Simulation summary

| compound | symmetry | method | plasma frequency [eV] | Fermi-surface rms average of vF [×10⁵ m/s] | ρ0 × λ [×10⁻¹⁶ Ω m²] | lowest free-carrier plasma energy [eV] | ωp,max [eV] | ρ × λ (best axis) [×10⁻¹⁶ Ω m²] |
|---|---|---|---|---|---|---|---|---|
| orthorhombic Ca₃IrGa₂ | Pnma | r2SCAN | 2.88 | 3.61 | 24.1 | 1.43 | 4.48 | 10.9 |